Pm-3m VRh3(111) on I41/amd NbBO4(110)
functional: r2SCAN+rVV10 with HSE06 band edges
remark: this method failed a lab check: a barrier's change between two metals on one substrate
Schottky barrier Φn: 0.60 eV
Schottky barrier Φp: 3.70 eV